Simulation summary

Calculations on Ga8Sb7As (F-43m) with r²SCAN with spin-orbit coupling yield an inversion energy by r2SCAN (negative if inverted) of -0.20 eV.